First-principles data

cubic barium zirconate, XPS Zr 3d signal, reference: zirconium, in space group 194
functional: r2SCAN
binding energy from the valence band top: 179.17 eV
binding energy shift: 0.37 eV
initial state part of the shift: -1.86 eV
screening part of the shift: 2.23 eV

Ba2CuO3 (space group Immm), Ba 3d core level, reference: barium, in space group 229
functional: r2SCAN
binding energy from the valence band top: 778.68 eV
binding energy shift: -1.82 eV
initial state part of the shift: -3.27 eV
screening part of the shift: 1.44 eV

Cu2CdSiS4 (space group Pmn2_1), XPS Cd 3d signal, reference: cadmium, in space group 194
functional: r2SCAN
binding energy from the valence band top: 405.32 eV
binding energy shift: 0.12 eV
initial state part of the shift: -0.88 eV
screening part of the shift: 1.01 eV

lead sesquioxide (space group P2_1/c), XPS Pb 4f signal, reference: lead, in space group 225
functional: r2SCAN
binding energy from the valence band top: 136.29 eV
binding energy shift: -0.61 eV
initial state part of the shift: -1.86 eV
screening part of the shift: 1.24 eV

PZT 50/50 (space group I4mm), XPS Ti 2p3/2 signal
functional: HSE06
binding energy from the valence band top: 455.86 eV

Sr3AlAs3 (space group Cmce), XPS Al 2p signal, reference: aluminium, in space group 225
functional: r2SCAN
binding energy from the valence band top: 72.74 eV
binding energy shift: 0.04 eV
initial state part of the shift: -0.61 eV
screening part of the shift: 0.64 eV

ordered GaSb0.25As0.75 (space group P-43m), XPS As 3d signal, reference: arsenic, in space group 166
functional: r2SCAN
binding energy from the valence band top: 40.64 eV
binding energy shift: -1.06 eV
initial state part of the shift: -1.27 eV
screening part of the shift: 0.21 eV

MoO3-II (space group P21/m), O 1s core level, reference: IrO2, in space group 136
functional: r2SCAN
binding energy from the valence band top: 528.31 eV
binding energy shift: -1.69 eV
initial state part of the shift: -2.73 eV
screening part of the shift: 1.04 eV